Computed values

AM05 gives LaSF [P-6m2] an energy difference ΔE with respect to the P4/nmm phase of 82.96 meV/atom. HSE06 predicts that AlW [No. 141] (remark: doubtful: it includes the strain energy of another functional's geometry) has an energy difference ΔE with respect to the P4/nmm phase of 66.06 meV/atom.